Relaxed structures from a DFT study of interstitial O near the interface of amorphous HfO2 on amorphous Al2O3

They can include metastable forms and reference structures, such as a clean host or a free molecule. Learned potentials proposed many of the starting structures, and made any amorphous part.

A periodic cell (Al52Hf40O159, charge -2), relaxed in r2SCAN:
251
Lattice="11 0 0 0 11 0 0 0 23.3476" pbc="T T T"
O 0.767 4.527 0.145
Hf 0.051 6.561 0.255
Hf 1.192 9.507 0.324
Hf 4.7 2.322 0.45
O 2.418 0.172 0.514
O 9.681 3.084 0.502
O 3.767 5.454 0.491
O 7.138 7.264 0.627
Hf 8.167 1.858 0.803
Hf 4.51 10.008 0.951
O 1.766 7.609 1.115
O 10.045 8.226 1.142
Hf 8.061 8.963 1.082
O 4.431 7.833 1.297
O 8.613 -0.001 1.448
O 7.481 4.946 1.561
O 0.998 1.943 1.672
O 6.316 9.859 1.752
Hf 5.342 5.828 1.853
O 4.391 1.156 1.996
O 5.055 3.768 1.968
O 10.177 5.63 1.997
Hf 0.073 3.77 2.157
O 0.874 9.845 2.326
O 7.02 1.76 2.562
O 3.431 9.934 2.629
Hf 2.348 0.728 2.763
O 1.639 4.404 3.045
Hf 2.864 7.989 3.026
Hf 10.626 8.348 3.152
O 8.414 9.038 3.154
Hf 8.409 5.241 3.312
O 3.869 6.264 3.273
Hf 7.365 10.91 3.381
O 9.549 3.468 3.529
O 6.601 6.441 3.453
O 1.139 7.178 3.604
Hf 5.288 2.63 3.675
O 3.467 1.851 4.12
O 9.364 6.941 4.164
O 7.096 3.942 4.335
O 8.971 0.569 4.45
O 1.253 0.835 4.433
O 4.511 4.228 4.624
Hf 2.591 5.162 4.622
O 6.28 9.705 4.613
Hf 7.4 7.915 4.715
O 3.12 8.501 4.911
O 10.706 9.158 4.956
O 6.48 1.49 5.087
Hf 8.395 2.5 5.07
Hf 10.755 0.096 5.494
O 1.909 3.5 5.573
Hf 5.662 5.521 5.737
O 7.695 6.047 5.811
O 5.696 7.554 5.797
Hf 4.583 9.255 5.948
O 4.156 0.228 5.978
O 1.21 6.064 5.964
Hf 2.644 1.619 6.125
Hf 10.351 7.163 6.108
O 10.264 2.072 6.195
O 9.992 5.068 6.164
O 8.501 8.593 6.219
O 3.735 5.932 6.379
O 1.384 10.995 6.825
O 8.058 3.139 6.926
O 4.359 2.733 7.036
Hf 0.625 4.093 7.02
Hf 5.627 1.143 7.183
O 0.749 8.22 7.254
O 9.853 10.572 7.37
O 7.712 0.752 7.54
Hf 8.383 5.074 7.542
Hf 2.379 7.006 7.523
O 6.225 4.946 7.58
O 5.876 10.01 7.555
O 3.614 8.657 7.704
Hf 7.892 9.762 7.685
O 1.598 2.365 7.848
O 9.479 6.932 7.909
Hf 9.391 1.781 8.111
O 1.688 5.217 8.272
O 10.084 3.818 8.413
Hf 0.564 9.94 8.371
O 3.901 0.599 8.552
O 6.042 2.147 8.937
Hf 4.995 3.921 8.86
O 10.83 0.732 9.373
Hf 4.254 9.696 9.379
O 8.273 9.203 9.508
Hf 2.414 1.575 9.561
O 8.346 5.45 9.584
O 4.327 5.743 9.605
O 3.217 3.434 9.682
O 2.062 7.274 9.668
O 2.076 10.288 9.71
O 5.708 8.244 9.797
Hf 9.294 7.352 9.937
O 10.899 8.662 9.898
O 8.837 2.319 9.957
Hf 2.363 5.319 10.213
O 5.816 10.68 10.346
O 0.828 4.023 10.572
Hf 9.656 4.105 10.559
O 5.763 3.664 10.813
Hf 5.982 1.594 10.886
O 10.391 6.121 11.084
O 3.978 1.383 11.182
Hf 4.839 7.126 11.159
O 3.549 8.841 11.158
Hf 10.1 0.871 11.29
Hf 1.479 8.831 11.26
O 1.469 1.527 11.426
Hf 7.138 9.52 11.359
O 8.073 0.546 11.483
O 8.36 7.886 11.69
O 6.351 6.003 11.945
O 3.146 6.096 11.994
O 0.02 10.169 12.039
O 10.334 2.671 12.082
Al 1.01 3.217 12.133
O 8.364 4.239 12.142
Al 6.618 4.296 12.186
O 5.932 8.316 12.506
Al 2.878 1.238 12.611
O 6.47 2.109 12.844
Al 10.718 6.256 12.809
O 1.047 7.487 12.85
Al 7.365 7.076 12.962
O 0.677 4.783 13.112
O 2.159 10.544 13.194
O 2.326 2.921 13.322
O 7.417 10.196 13.274
Al 7.999 1.055 13.448
O 9.784 0.654 13.635
O 9.073 6.214 13.618
Al 2.666 6.704 13.611
O 4.29 0.694 13.686
Al 0.363 10.674 13.82
O 6.648 4.486 13.995
Al 8.456 4.444 14.051
O 3.438 8.265 14.073
Al 3.573 10.079 14.248
Al 5.581 1.67 14.323
O 8.647 2.7 14.312
O 4.446 5.936 14.399
Al 1.515 4.106 14.633
O 6.819 7.342 14.719
O 0.85 1.216 14.847
Al 10.219 2.088 14.863
Al 4.921 7.619 14.923
Al 6.866 9.964 14.891
O 6.913 0.759 15.038
O 1.994 5.848 15.059
Al 5.38 4.679 15.172
O 10.854 9.656 15.202
O 10.812 3.822 15.32
O 5.19 9.528 15.287
O 5.094 2.882 15.524
O 8.219 9.227 15.774
O 3.097 10.866 15.787
O 8.46 5.171 15.855
Al 8.235 7.345 15.874
Al 2.174 1.38 16.003
O 2.351 3.221 15.973
O 10.003 7.095 16.195
O 9.71 1.226 16.346
Al 10.265 5.187 16.435
Al 9.371 10.444 16.412
Al 0.085 8.466 16.478
O 4.312 7.34 16.613
Al 2.332 6.291 16.777
O 5.858 4.973 16.911
Al 4.328 10.318 17.015
O 1.642 7.935 17.148
Al 5.523 2.374 17.224
O 0.77 5.514 17.323
O 7.248 2.896 17.411
Al 7.618 4.726 17.358
O 5.33 0.696 17.534
Al 8.543 1.709 17.55
O 7.377 7.162 17.47
O 10.41 9.699 17.647
O 8.063 0.033 17.672
O 2.513 1.574 17.72
Al 2.545 3.413 17.75
Al 5.618 7.603 17.752
O 3.211 5.193 17.887
O 9.659 4.426 17.99
O 5.514 9.316 17.977
O 2.943 10.087 18.195
O 4.413 3.185 18.431
Al 4.907 5.003 18.465
Al 6.792 10.347 18.647
Al 2.109 8.672 18.685
O 1.205 3.553 18.945
Al 0.202 5.043 18.997
O 9.164 2.097 19.135
O 7.651 5.174 19.096
Al 2.698 0.536 19.229
O 5.326 6.615 19.158
Al 10.708 10.395 19.249
Al 8 7.05 19.26
O 0.867 0.664 19.533
O 9.707 7 19.526
O 7.596 8.937 19.47
Al 8.853 3.885 19.598
O 0.71 9.025 19.715
O 1.117 6.289 19.93
O 3.076 7.935 19.925
O 6.707 0.47 20.108
Al 1.012 2.324 20.2
O 2.763 2.002 20.29
O 5.362 4.473 20.263
Al 3.986 3.23 20.37
O 9.466 10.81 20.4
Al 8.28 1.31 20.515
Al 0.012 7.588 20.468
O 3.798 10.667 20.512
O 10.31 4.258 20.556
Al 2.695 6.328 20.754
O 7.856 3.079 20.857
Al 5.745 6.132 20.967
O 7.262 7.051 20.987
O 2.982 4.548 21.092
Al 3.99 8.915 21.126
Al 7.246 8.79 21.184
Al 5.284 0.352 21.254
O 5.081 2.279 21.401
Al 6.397 3.522 21.635
O 5.659 9.415 21.562
O 4.333 6.987 21.698
O 0.493 2.426 21.909
Al 9.536 10.664 22.149
O 0.08 8.107 22.178
O 8.473 1.049 22.298
Al 10.391 3.888 22.356
O 6.419 5.136 22.385
O 1.943 6.357 22.394
O 8.387 9.34 22.426
O 9.45 5.556 22.713
O 3.12 8.985 22.751
Al 2.51 4.58 22.875
O 0.079 10.976 22.887
O 5.157 0.438 23.026
O 2.835 2.818 23.217
Al 1.358 1.563 23.282
O 6.622 2.759 23.285
Al 7.788 5.744 23.334
Al 3.316 7.17 23.338

A periodic cell (Al52Hf40O159), relaxed in r2SCAN:
251
Lattice="11 0 0 0 11 0 0 0 23.3476" pbc="T T T"
Al 3.319 7.164 0.013
O 0.769 4.518 0.151
Hf 0.059 6.554 0.253
Hf 1.205 9.502 0.334
Hf 4.706 2.297 0.447
O 2.43 0.17 0.532
O 9.683 3.08 0.509
O 3.764 5.455 0.526
O 7.136 7.264 0.616
Hf 8.178 1.851 0.816
Hf 4.52 9.995 0.971
O 1.761 7.607 1.15
Hf 8.074 8.946 1.092
O 10.06 8.229 1.154
O 4.432 7.831 1.321
O 8.607 10.991 1.476
O 7.482 4.968 1.578
O 0.999 1.941 1.676
O 6.323 9.834 1.785
Hf 5.354 5.821 1.853
O 4.412 1.151 2.012
O 5.065 3.762 1.96
O 10.187 5.636 2.009
Hf 0.077 3.769 2.155
O 0.893 9.852 2.346
O 7.056 1.772 2.615
O 3.446 9.937 2.654
Hf 2.347 0.724 2.757
O 1.646 4.416 3.044
Hf 2.883 7.999 3.052
Hf 10.656 8.343 3.154
O 8.437 9.037 3.168
Hf 8.428 5.258 3.319
O 3.897 6.284 3.316
Hf 7.378 10.9 3.364
O 9.541 3.475 3.528
O 6.6 6.461 3.477
Hf 5.275 2.64 3.67
O 1.165 7.172 3.667
O 3.455 1.853 4.122
O 9.398 6.956 4.175
O 7.085 3.976 4.341
O 1.237 0.861 4.433
O 8.944 0.567 4.492
O 4.494 4.238 4.614
Hf 2.582 5.177 4.609
Hf 7.43 7.932 4.721
O 6.325 9.749 4.688
O 3.153 8.521 4.944
O 10.745 9.166 4.971
Hf 8.373 2.519 5.057
O 6.432 1.566 5.152
Hf 10.745 0.114 5.483
O 1.876 3.525 5.562
Hf 5.681 5.562 5.66
O 7.712 6.07 5.782
O 5.711 7.591 5.824
O 4.144 0.273 6.034
O 1.266 6.069 6.027
Hf 4.596 9.291 5.978
Hf 2.603 1.639 6.091
O 10.007 5.079 6.136
Hf 10.446 7.177 6.089
O 10.261 2.093 6.192
O 8.551 8.608 6.213
O 3.772 5.882 6.465
O 1.386 0.026 6.822
O 8.066 3.172 6.919
O 4.304 2.822 6.997
Hf 0.605 4.12 7.008
Hf 5.613 1.24 7.177
O 0.835 8.221 7.296
O 9.86 10.632 7.402
O 7.685 0.821 7.528
O 6.236 5.017 7.537
Hf 8.38 5.106 7.504
Hf 2.464 6.978 7.621
Hf 7.879 9.831 7.577
O 5.842 10.102 7.611
O 1.58 2.422 7.83
O 3.644 8.699 7.789
O 9.544 6.918 7.876
Hf 9.384 1.798 8.093
O 10.044 3.807 8.427
O 1.559 5.274 8.359
Hf 0.604 9.949 8.354
O 3.843 0.758 8.608
Hf 4.838 4.04 8.639
O 5.967 2.376 8.905
O 10.959 0.82 9.364
O 4.138 5.913 9.395
O 8.33 9.229 9.365
Hf 4.274 9.881 9.362
Hf 2.234 1.641 9.581
O 8.343 5.47 9.562
O 3.165 3.501 9.71
O 2.099 10.326 9.726
O 2.039 7.3 9.826
Hf 9.377 7.34 9.874
O 5.787 8.419 9.879
O 10.907 8.73 9.914
O 8.825 2.19 10.007
Hf 2.197 5.286 10.285
O 5.899 10.95 10.256
Hf 9.586 4.057 10.524
O 0.758 3.867 10.567
O 5.627 3.956 10.806
Hf 5.651 1.863 10.852
Hf 4.684 7.134 10.934
O 10.471 6.085 11.03
O 3.614 8.886 11.143
Hf 7.201 9.613 11.06
O 3.771 1.442 11.216
Hf 10.194 0.83 11.287
Hf 1.501 8.854 11.286
O 1.314 1.469 11.54
O 8.315 7.88 11.515
O 8.227 0.27 11.774
O 3.204 6.031 11.993
O 10.186 2.672 12.114
O 8.282 4.405 12.087
Al 6.545 4.665 12.087
O 6.23 6.424 12.062
O 10.999 10.12 12.101
Al 0.888 3.184 12.201
O 5.741 9.143 12.534
Al 2.767 1.215 12.696
O 6.492 2.088 12.701
Al 10.763 6.268 12.772
O 1.108 7.461 12.829
Al 7.565 7.224 13.021
O 0.65 4.772 13.104
O 7.096 9.146 13.198
O 2.156 10.474 13.193
Al 8.136 1.326 13.339
O 2.26 2.915 13.335
O 9.102 6.314 13.586
Al 2.728 6.642 13.626
O 4.252 0.687 13.671
O 9.82 0.698 13.706
O 6.608 4.559 13.886
Al 0.366 10.657 13.863
Al 8.399 4.509 14.003
O 3.508 8.209 14.055
Al 5.625 1.596 14.197
Al 3.6 10.031 14.238
O 8.657 2.785 14.319
O 4.388 5.874 14.465
O 7.019 0.535 14.584
Al 1.539 4.085 14.663
O 6.772 7.259 14.755
O 0.887 1.194 14.871
Al 10.248 2.096 14.917
Al 6.855 9.817 14.879
Al 4.901 7.534 15.018
Al 5.397 4.631 15.145
O 1.961 5.837 15.069
O 10.85 9.63 15.223
O 10.85 3.8 15.342
O 5.195 9.493 15.331
O 5.22 2.826 15.41
O 8.262 9.172 15.68
O 8.444 5.187 15.809
O 3.08 10.795 15.773
Al 8.22 7.278 15.912
Al 2.216 1.338 16.024
O 2.416 3.193 15.977
O 9.997 7.065 16.213
O 9.699 1.21 16.352
Al 10.27 5.167 16.438
Al 9.392 10.415 16.372
Al 0.081 8.434 16.508
O 4.321 7.333 16.687
Al 2.303 6.253 16.806
O 5.873 4.9 16.891
Al 4.34 10.3 17.008
Al 5.523 2.392 17.165
O 1.645 7.911 17.159
O 5.322 0.715 17.313
Al 7.653 4.651 17.341
O 0.751 5.494 17.349
O 7.267 2.843 17.364
O 7.372 7.17 17.499
Al 8.54 1.654 17.572
O 8.037 10.974 17.604
O 2.509 1.544 17.738
O 10.387 9.678 17.652
Al 2.554 3.384 17.77
Al 5.624 7.62 17.82
O 9.611 4.373 17.943
O 3.215 5.166 17.894
O 5.542 9.34 18.033
O 2.966 10.069 18.205
O 4.429 3.159 18.416
Al 4.923 4.979 18.459
Al 2.13 8.652 18.692
Al 6.891 10.257 18.702
O 1.188 3.537 18.944
Al 0.184 5.042 19.026
O 9.152 2.056 19.145
O 7.64 5.128 19.077
Al 2.702 0.511 19.249
O 5.335 6.584 19.183
Al 8.028 6.978 19.278
Al 10.717 10.372 19.255
O 9.748 6.888 19.509
O 7.674 8.871 19.513
O 0.874 0.637 19.553
Al 8.844 3.846 19.597
O 0.708 8.989 19.7
O 3.09 7.92 19.939
O 1.143 6.261 19.95
O 6.724 0.442 20.088
Al 1.016 2.308 20.202
O 2.769 1.995 20.288
O 5.375 4.441 20.269
Al 3.997 3.213 20.386
O 9.469 10.788 20.402
Al 8.284 1.289 20.541
O 10.296 4.237 20.547
Al 0.025 7.553 20.466
O 3.804 10.652 20.531
Al 2.713 6.313 20.776
O 7.864 3.055 20.875
Al 5.741 6.098 20.987
O 7.284 6.988 21.005
O 3.003 4.536 21.117
Al 4.001 8.899 21.139
Al 7.269 8.727 21.221
Al 5.302 0.323 21.257
O 5.093 2.248 21.412
O 5.684 9.387 21.542
Al 6.402 3.498 21.649
O 4.343 6.975 21.72
O 0.496 2.42 21.911
O 0.079 8.092 22.174
Al 9.552 10.639 22.151
O 8.482 1.02 22.317
Al 10.392 3.879 22.355
O 6.404 5.108 22.412
O 1.952 6.353 22.416
O 8.406 9.317 22.443
O 9.455 5.546 22.718
O 3.13 8.976 22.77
Al 2.519 4.571 22.895
O 0.09 10.965 22.894
O 5.177 0.407 23.035
O 2.841 2.808 23.228
Al 1.363 1.56 23.285
O 6.632 2.736 23.303
Al 7.789 5.737 23.33

A periodic cell (Al52Hf40O159), relaxed in r2SCAN:
251
Lattice="11 0 0 0 11 0 0 0 23.3476" pbc="T T T"
Al 3.319 7.171 0.019
O 0.765 4.525 0.147
Hf 0.062 6.566 0.243
Hf 1.208 9.518 0.343
Hf 4.709 2.308 0.44
O 2.432 0.184 0.521
O 9.68 3.089 0.512
O 3.767 5.464 0.53
O 7.13 7.269 0.619
Hf 8.182 1.849 0.805
Hf 4.538 9.998 0.965
Hf 8.084 8.951 1.099
O 1.756 7.619 1.167
O 10.071 8.242 1.153
O 4.442 7.836 1.32
O 8.61 10.988 1.464
O 7.498 4.986 1.585
O 1.002 1.951 1.671
Hf 5.38 5.83 1.841
O 6.33 9.834 1.81
O 4.421 1.16 2.002
O 5.082 3.769 1.952
O 10.211 5.661 2.017
Hf 0.089 3.781 2.15
O 0.896 9.876 2.349
O 7.076 1.773 2.611
O 3.449 9.946 2.635
Hf 2.365 0.735 2.744
O 1.665 4.412 3.04
Hf 2.93 8.006 3.064
Hf 10.698 8.32 3.146
O 8.461 9.044 3.171
Hf 8.45 5.277 3.331
O 3.935 6.287 3.316
Hf 7.401 10.904 3.376
O 9.561 3.496 3.533
O 6.618 6.478 3.485
Hf 5.307 2.643 3.66
O 1.225 7.176 3.699
O 3.509 1.822 4.136
O 9.444 6.969 4.183
O 7.101 3.979 4.336
O 1.269 0.896 4.418
O 8.988 0.576 4.472
O 4.519 4.232 4.608
Hf 2.612 5.181 4.597
Hf 7.481 7.941 4.733
O 6.385 9.764 4.742
O 3.247 8.552 4.943
Hf 8.401 2.522 5.048
O 10.793 9.17 4.955
O 6.471 1.563 5.141
Hf 10.79 0.119 5.452
O 1.929 3.531 5.568
Hf 5.729 5.56 5.628
O 7.765 6.057 5.743
O 5.783 7.593 5.869
O 1.33 6.057 6.04
Hf 4.659 9.284 6.036
O 4.197 0.267 6.104
Hf 2.654 1.647 6.087
O 10.068 5.111 6.141
Hf 10.517 7.204 6.114
O 10.311 2.105 6.166
O 8.614 8.607 6.219
O 3.82 5.904 6.423
O 1.455 0.037 6.788
O 8.122 3.188 6.905
O 4.372 2.81 7.007
Hf 0.654 4.142 7.01
Hf 5.68 1.239 7.187
O 0.952 8.228 7.262
O 9.937 10.636 7.376
O 7.767 0.829 7.471
O 6.283 5.002 7.499
Hf 8.437 5.128 7.487
Hf 2.562 6.957 7.622
Hf 7.954 9.843 7.576
O 5.914 10.12 7.701
O 1.62 2.426 7.833
O 3.716 8.695 7.842
O 9.603 6.954 7.899
Hf 9.461 1.814 8.053
Hf 0.681 9.96 8.324
O 10.091 3.821 8.417
O 1.525 5.342 8.395
Hf 4.934 4.009 8.64
O 3.927 0.798 8.722
O 6.053 2.328 8.937
O 4.162 5.869 9.296
O 0.001 0.827 9.353
O 8.443 9.299 9.371
Hf 4.329 9.916 9.436
O 8.37 5.479 9.516
Hf 2.209 1.632 9.615
O 3.213 3.476 9.66
O 2.144 10.352 9.738
O 0.1 8.653 9.793
O 2.276 7.285 9.924
Hf 9.435 7.41 9.921
O 8.897 2.2 9.978
O 5.797 8.444 10.016
Hf 2.25 5.185 10.269
Hf 9.558 4.13 10.509
O 5.883 10.895 10.495
O 0.802 3.812 10.569
O 5.603 3.945 10.78
Hf 5.554 1.843 10.872
Hf 4.558 7.128 10.854
O 10.475 6.067 11.039
Hf 7.364 9.59 11.118
Hf 10.107 0.963 11.247
O 3.636 8.95 11.24
O 3.657 1.49 11.272
O 8.026 7.616 11.321
Hf 1.564 8.781 11.255
O 1.198 1.424 11.606
O 8.194 0.39 11.768
O 9.677 9.02 11.899
O 8.193 4.438 12.046
O 3.171 5.924 12
O 10.847 9.991 12.038
O 10.124 2.769 12.108
Al 6.449 4.694 12.087
O 5.988 6.419 12.118
Al 0.829 3.219 12.238
Al 2.664 1.207 12.736
O 6.381 2.091 12.715
Al 10.701 6.325 12.789
O 1.116 7.453 12.816
Al 7.392 7.272 12.969
O 6.862 9.061 13.02
O 0.579 4.801 13.138
O 2.006 10.454 13.203
Al 8.067 1.341 13.338
O 2.18 2.909 13.371
O 9.83 0.742 13.629
O 9.004 6.354 13.567
Al 2.704 6.59 13.615
O 4.165 0.621 13.657
O 6.549 4.559 13.883
Al 0.29 10.672 13.932
Al 8.338 4.537 13.968
O 3.492 8.185 13.999
Al 5.554 1.522 14.2
O 8.607 2.798 14.291
Al 3.496 9.998 14.255
O 6.971 0.461 14.52
O 4.318 5.845 14.5
Al 1.479 4.097 14.693
Al 6.796 9.69 14.676
O 6.69 7.273 14.757
O 0.827 1.185 14.929
Al 10.192 2.109 14.918
Al 4.845 7.515 15.023
Al 5.34 4.595 15.14
O 1.907 5.845 15.081
O 10.765 9.611 15.223
O 5.131 9.49 15.293
O 5.17 2.784 15.401
O 10.802 3.788 15.368
O 8.176 9.153 15.64
O 8.398 5.185 15.794
O 3.009 10.781 15.783
Al 8.173 7.27 15.868
O 2.374 3.196 15.993
Al 2.17 1.339 16.055
O 9.95 7.058 16.208
O 9.587 1.181 16.298
Al 10.223 5.173 16.442
Al 9.268 10.383 16.375
Al 0.02 8.432 16.519
O 4.262 7.34 16.694
Al 2.264 6.26 16.814
O 5.821 4.883 16.884
Al 4.318 10.284 16.987
Al 5.479 2.386 17.165
O 1.597 7.92 17.157
O 5.266 0.713 17.316
Al 7.607 4.657 17.33
O 7.221 2.841 17.363
O 0.709 5.499 17.357
O 7.338 7.149 17.48
Al 8.483 1.643 17.562
O 10.316 9.681 17.645
O 7.981 10.966 17.619
O 2.48 1.551 17.757
Al 2.52 3.391 17.785
Al 5.594 7.611 17.806
O 9.57 4.371 17.939
O 3.176 5.173 17.906
O 5.506 9.327 18.023
O 2.947 10.068 18.206
O 4.394 3.161 18.425
Al 4.888 4.977 18.463
Al 2.105 8.655 18.687
Al 6.845 10.241 18.707
O 1.155 3.54 18.955
Al 0.145 5.046 19.034
O 9.126 2.043 19.125
O 7.602 5.122 19.071
O 5.309 6.582 19.178
Al 10.685 10.373 19.24
Al 2.686 0.506 19.255
Al 7.998 6.97 19.264
O 9.722 6.877 19.498
O 7.639 8.858 19.508
O 0.851 0.629 19.555
Al 8.81 3.836 19.581
O 0.671 8.986 19.678
O 3.057 7.923 19.944
O 1.111 6.254 19.966
O 6.698 0.432 20.09
Al 0.995 2.301 20.203
O 2.746 1.989 20.299
O 5.351 4.441 20.277
Al 3.972 3.212 20.395
O 9.444 10.778 20.396
Al 8.263 1.278 20.53
O 10.254 4.232 20.546
Al 10.995 7.555 20.457
O 3.789 10.649 20.537
Al 2.688 6.317 20.777
O 7.83 3.04 20.852
Al 5.724 6.098 20.986
O 7.27 6.981 21.005
O 2.982 4.541 21.121
Al 3.986 8.894 21.14
Al 7.254 8.72 21.224
Al 5.288 0.321 21.26
O 5.071 2.251 21.422
Al 6.386 3.501 21.644
O 5.669 9.382 21.55
O 4.33 6.979 21.717
O 0.485 2.427 21.912
Al 9.546 10.635 22.145
O 0.065 8.094 22.164
O 8.483 1.023 22.307
Al 10.383 3.885 22.353
O 6.395 5.109 22.418
O 1.949 6.365 22.427
O 8.395 9.315 22.443
O 9.454 5.554 22.722
O 3.127 8.98 22.777
Al 2.518 4.581 22.902
O 0.087 10.964 22.886
O 5.195 0.411 23.037
O 2.841 2.819 23.231
Al 1.363 1.572 23.279
O 6.637 2.741 23.297
Al 7.787 5.743 23.326
